Computed values

Compound  Space group  Case  Functional  Remark  Result
TaMo$_7$ intermetallic  Immm  -  HSE  -  computed band gap 0.00 eV
NbWZr$_2$S$_8$ (niobium tungsten zirconium sulfide)  P3m1  at 0.5 gigapascals  GGA-PBEsol  -  mean density of states in a window of roughly ±0.4 eV centred on E$_F$ 0.360 states/eV per atom
LuPd$_5$Ge$_2$ (lutetium palladium germanide)  Immm  -  PET-OMat-S (machine-learned potential)  without LO-TO splitting  highest-frequency Γ mode without LO–TO splitting 265 cm^-1
LiCrTe2  R-3m  -  HSE  -  magnetization M 0.75 μB per atom
ZrNbCAs  P3m1  -  r²SCAN  -  E$_{form}$ -1.00 eV per atom
CoPdNi4  Pm  -  EAM (force field)  -  VRH shear modulus G 65.28 GPa; polycrystalline Young's modulus (Hill) 173.4 GPa; ν (Hill average) 0.328; longitudinal sound speed in the polycrystalline material 5.196 km/s; transverse sound velocity v$_t$ of the polycrystalline aggregate 2.627 km/s; Debye temperature from elastic constants 386.2 K
MgSnF6  P-31c  -  SevenNet-0 (machine-learned potential)  -  mean atomic volume 13.7 A^3/atom
MnFe$_2$Al intermetallic  P4/mmm  using the MnFe$_2$Ga cell parameters  DFT-LDA  -  mean density of states in a window of roughly ±0.2 eV centred on E$_F$ 0.960 states/eV per atom; ⟨v$_F$⟩ 2.858 10⁵ m/s; spin polarisation near the Fermi level -4.50 %; largest atomic spin magnetic moment 1.944 Bohr magnetons; magnetocrystalline anisotropy per atom (positive favours an easy axis over an easy plane) -0.017 meV atom⁻¹; magnetocrystalline anisotropy constant K (K > 0 for an easy axis) -0.240 MJ/m³
Cr$_4$Mg intermetallic  I4/m  using the Cr$_4$Al cell parameters  DFT-LDA  -  mean density of states in a window of roughly ±0.2 eV centred on E$_F$ 0.834 states/eV per atom
Ta$_2$W$_5$ intermetallic  C2/m  +3% (001) biaxial strain  LAK  -  mean density of states in a window of roughly ±0.2 eV centred on E$_F$ 0.386 states/eV per atom
ScPt$_6$Ag intermetallic  P4/mmm  -  WC  -  mean density of states in a window of roughly ±0.2 eV centred on E$_F$ 0.951 states/eV per atom
LuInCl$_6$ (lutetium indium chloride)  C2/m  -  PET-MAD-S 1.6+D3(BJ) (machine-learned potential)  -  VRH shear modulus G 7.93 GPa; polycrystalline Young's modulus (Hill) 20.14 GPa; highest Γ-point phonon frequency of the simulation cell 278.8 cm^-1; total energy with respect to the C2/c-ordered phase 0.124 meV atom⁻¹; ν (Hill average) 0.270
NaAgI6  P-1  -0.75% biaxial strain in the (001) plane  HSE  -  maximum first-shell bond length around iodine 2.717 angstrom; out-of-plane strain ε$_⊥$ for the (001) orientation 0.925 %
YIrAl intermetallic  P$\bar{6}$2m  -  PET-OMat-S (machine-learned potential)  -  VRH shear modulus G 35.04 GPa; polycrystalline Young's modulus (Hill) 95.56 GPa; elastic constant C$_{11}$ 150.6 GPa; elastic constant C$_{12}$ 84.93 GPa; elastic constant C$_{13}$ 108.1 GPa; elastic constant C$_{33}$ 154.2 GPa
MnFeIr$_2$Co$_2$Ga$_2$  P$\bar{4}$m2  -  GGA-PBEsol  -  computed band gap 0.00 eV
In$_6$GaP$_2$Sb$_5$  R3m  -  PET-MAD-S 1.6 (machine-learned potential)  -  E$_{form}$ -0.21 eV per atom